1. Sn (Ia-3), at 2.5 GPa: DFT-PBE calculated band gap E<sub>g</sub> 0.00 eV [lab value: Sn (α, Fd-3m) at ambient pressure: band gap = 0.0 eV (0 K)]
2. In2AlP3 (P3m1): B3LYP calculated band gap E<sub>g</sub> 2.45 eV